Computed values

We ran r²SCAN+rVV10 on AgZnInSe$_3$ (112) (space group Cm) and found that its γ$_{surf}$ is 0.49 J/m².

We ran r²SCAN on the (010) surface of Ir3Si4 (space group Pnma) and found that its γ$_{surf}$ is 1.72 J/m².

We ran r²SCAN on Y$_7$Rh$_2$Te$_2$ (013) (space group Imm2) and found that its γ$_{surf}$ is 0.87 J/m².

When Pt$_2$Bi$_3$ (10$\bar{1}$1) (space group R$\bar{3}$) is calculated with r²SCAN, the γ$_{surf}$ is 0.68 J/m².